Simulation summary

MnFeGe (P-62m), elements: metals
functional: r²SCAN
lowest antisite pair formation energy: 0.28 eV